Computed values

HSE06+D3 run on Nb4O5I8 (C2) finished: formation energy from the elements = -1.4 eV/atom
HSE06 run on Ti2SiO6 (C222, No. 21) finished: computed direct gap Eg^dir = 5.39 eV, theoretical density = 2.32 g cm⁻³, signed distance to the hull of all other phases (positive above) = 56 meV atom⁻¹